Simulation summary

| Compound | Symmetry | Method | Result |
|---|---|---|---|
| LiScGe2O6 | P2_1/c | DFT (r2SCAN) | minimum germanium–oxygen bond distance d_min 1.72 Å; minimum scandium–oxygen bond distance d_min 1.99 Å; minimum lithium–oxygen bond distance d_min 2.02 Å |
| CaCuF4 | I41/a | DFT (r2SCAN) | minimum copper–fluorine bond distance d_min 1.89 Å; minimum calcium–fluorine bond distance d_min 2.29 Å |